## trigonal ordered Sn0.5Ge0.25Si0.25 (P3m1, #156), neutral Ge-on-Si antisite (next to 1 Ge and 3 Sn), 32-atom cell, μ_i = μ_i(pure element)
LAK results
remark: doubtful: it includes the strain energy of another functional's geometry
defect formation enthalpy ΔH_f: -0.2 eV